Computed values

compound  space group  method  mean linear thermal expansivity at 300 K calculated with a machine-learned force field (MLFF) [ppm/K]  MLIP-predicted mean CLTE, 300 K to 1000 K [ppm/K]  thermodynamic Grüneisen parameter at 300 K computed with a machine-learned interatomic potential  constant-volume temperature derivative of pressure at 300 K from a machine-learned force field [MPa/K]  α_a(300 K) from a machine-learned interatomic potential [ppm/K]  b-axis CTE at 300 K (ML potential) [ppm/K]
Lu2BiO2  I4/mmm  a learned potential, quasi-harmonic to first order, on a structure that the potential relaxed and DFT didn't  11.7  12.4  1.48  2.78  11.5  11.5